PBEsol gives the Nb2WMo4 (100) surface (Fmm2, no. 42) (thickness t = 6.3 Å) a WF of 4.0 eV.
HSE06 gives the Ag8In (001) surface (I4/mmm, no. 139) (thickness t = 4.1 Å) (remark: doubtful: the k-mesh, or the interpolation on it, may be too coarse) a WF of 4.3 eV.
r²SCAN gives the D022 WNi3 (100) surface (thickness t = 5.3 Å) a WF of 4.8 eV.
HSE06 predicts that the Ti4Nb3Pt2 (10-10) surface (P-3m1, no. 164) (thickness t = 7.7 Å) has a WF of 3.8 eV.
r²SCAN predicts that the InSnBi (100) surface (I4mm, no. 107) (thickness t = 3.6 Å) has a WF of 4.0 eV.
HSE06 gives a film with its surfaces parallel to the (0001) planes of Ru4Co (parent-cubic {111} orientation, thickness of about 11 Å, with replacement of the outermost ruthenium by iridium) (remark: doubtful) a WF of 5.3 eV.
r²SCAN predicts that a neutral vacant S site (Va_{S}) (next to 2 Sn and 1 Ti) in a sheet of TiSn2TaS8 (36 atoms per supercell) has a WF of 5.8 eV.
r²SCAN gives the (010) surface of Ni3Cu2Ga (Cmmm) (10.9 Å film) a WF of 4.7 eV.
MVS predicts that the Y3Sb2S (10-10) surface (P-3m1, no. 164) (thickness t = 14.4 Å) has a WF of 3.2 eV.
r²SCAN predicts that the Ba2N2F (010) surface (C2/c, no. 15) (thickness t = 6.2 Å) has a WF of 1.5 eV.
r²SCAN gives the V7W2Mo2 (001) surface (C2/m, no. 12) (thickness t = 17.1 Å) a WF of 4.1 eV.
r2SCAN+SOC gives the La2Cu3Al (10-10) surface (P63/mmc, no. 194) (thickness t = 4.8 Å) a WF of 2.4 eV.
r²SCAN gives the (010) surface of Y2Ni2Ga (Immm) (13.2 Å film) a WF of 3.7 eV.
r²SCAN gives the Sc4C2F (11-20) surface (R-3m, no. 166) (thickness t = 4.9 Å) a WF of 3.0 eV.
r²SCAN predicts that the Zr4CoNi (100) surface (I422, no. 97) (thickness t = 12.7 Å) has a WF of 2.9 eV.
r2SCAN-L gives the (0001) surface of Pd3Zn2Al2 (R-3m) (13.6 Å film) a WF of 4.2 eV.